Simulation summary

Task: estimate the PET-OMat-S (machine-learned potential) result for the (110) surface of Fe3Ni (Fm-3m) (4.0 Å film).
Answer: γ_surf 2.1 J/m²

Q: What does RPBE give for a (11-20)-oriented Mg2Cd2Se3Te surface (P3m1) (6.6-Å-thick slab) (remark: doubtful: it includes the strain energy of another functional's geometry)?
A: The γ_surf is 0.3 J/m².

Task: estimate the PBEsol result for the (11-20) surface of InBP2 (R3m) (3.6 Å film) (remark: doubtful: it includes the strain energy of another functional's geometry).
Answer: γ_surf 0.3 J/m²

Task: estimate the PBE result for a (001)-oriented HfSnO4 surface (P2/c) (10.6-Å-thick slab).
Answer: γ_surf 1.2 J/m²

Q: What does PBE give for a (100)-oriented Si5C surface (Imm2) (5.3-Å-thick slab) (remark: doubtful: it includes the strain energy of another functional's geometry)?
A: The γ_surf is 1.4 J/m².

Q: What does r2SCAN give for a (110)-oriented 3C-GaP surface (9.6-Å-thick slab) (remark: doubtful: it includes the strain energy of another functional's geometry)?
A: The γ_surf is 0.9 J/m².
In experiments on it, the surface energy is 1.9 J/m² (zinc-blende, (110) face).

Task: estimate the PBE result for a (100)-oriented Sr2TiSnO6 surface (I4/m) (11.2-Å-thick slab) (remark: doubtful: it includes the strain energy of another functional's geometry).
Answer: γ_surf 1.0 J/m²

Task: estimate the vdW-DF-cx result for a (001)-oriented CoGa2 surface (P4/mmm) (17.1-Å-thick slab) (remark: doubtful: it includes the strain energy of another functional's geometry).
Answer: γ_surf 1.4 J/m²

Q: What does PBEsol give for the (10-10) surface of Cu3Sn (P63/mmc) (9.7 Å film) (remark: doubtful: it includes the strain energy of another functional's geometry)?
A: The γ_surf is 1.1 J/m².

Q: What does MACE-MPA-0 (machine-learned potential) give for the (111) surface of L12 Pt3Zn (Pm-3m) (11.2 Å film)?
A: The γ_surf is 1.5 J/m².

Q: What does WC give for the (001) surface of NiSi (Pmmn) (18.7 Å film) (remark: doubtful: it includes the strain energy of another functional's geometry)?
A: The γ_surf is 2.1 J/m².

Task: estimate the MACE-MPA-0 (machine-learned potential) result for a (0001)-oriented WMo2 surface (P-3m1) (13.6-Å-thick slab).
Answer: γ_surf 3.3 J/m²